Computed values

cleavage of the Si–H bond in SiH(SiH₃)₂-H (Si cluster model) by aqueous HF₂⁻, no further explicit waters, etchant at 1 mol/L, associative path | DLPNO-CCSD(T)/CBS//B3LYP-D4 plus ωB97M-V/SMD solvation (remark: this method missed its lab check; with so few waters the separated reactants lie too high, so the etchant seems too reactive) | Δ‡G at 25 °C (greatest increase from the reactants or any preceding local minimum) 79.4 kJ/mol | log10 of the pseudo-first-order Eyring rate constant per bond in s⁻¹ at 25 °C and 1 mol/L etchant -1.1